With PBEsol, we obtain for tetragonal MgTi₂Mo (P4/mmm) a bulk modulus of 98 GPa. With r2SCAN+rVV10, we obtain for orthorhombic Ag₂Cu₃NiSn₂ (Pmm2) a DOS within ~0.4 eV of E_F of 0.344 states/eV per atom. With PBEsol, we obtain for a sheet of AlBiSe an electron affinity (EA) of 3.3 eV. Calculations on a neutral Zn vacancy in ZrMoZn4 (F-43m) (24-atom cell, from the pure elements) with r2SCAN yield an energy of formation of 2.1 eV.